Simulation summary

| Compound | Space group | Method | Remark | Result |
|---|---|---|---|---|
| BiInSbO6 | P42nm | r²SCAN | - | mean Bader basin volume (Bi) 15.1 Å³; mean Bader basin volume (In) 11.8 Å³; mean Bader basin volume (Sb) 9.3 Å³; mean Bader basin volume (O) 13.8 Å³ |
| LaYTeS | R3m, #160 | r2SCAN+rVV10 | - | interband ε2 (3 eV) 4.1; interband ε2 (5 eV) 6.1 |
| C16H15NO3 | P-1 | r2SCAN+rVV10 | - | field gradient Vzz (N) -8.69 ×10²¹ V/m²; field gradient's asymmetry (N) 0.17; quadrupole coupling size (N) 4.30 MHz; highest NQR line (N) 3.41 MHz |
| RbYSeS | P63mc, #186 | r2SCAN+rVV10 | - | formation energy -2.11 eV per atom |
| Ba4InO | Cmcm, #63 | r2SCAN+rVV10 | elastically unstable | density 5.16 g/cm³ |
| Cs2TeSe4 | C2/m | HSE06 | - | calculated least direct gap 1.88 eV; calculated band gap with spin-orbit coupling 1.63 eV; calculated least direct gap with spin-orbit coupling 1.82 eV |
| RbZnAuSe2 | Cmme, #67 | r2SCAN+rVV10 | - | calculated least direct gap 1.89 eV; calculated band gap with spin-orbit coupling 1.81 eV |
| barium arsenide | R-3c, #167 | r2SCAN+rVV10 | - | quadrupole coupling size (As) 13.7 MHz; highest NQR line (As) 6.83 MHz |